Calculated properties

Crystal & Symmetry & Theory & Volume [Å3/atom] \\
\hline
tetragonal K$_{2}$BrClF$_{2}$ & I4mm & r²SCAN & 22.9 \\
InGaAl2P3As & Cm & WC & 22.2 \\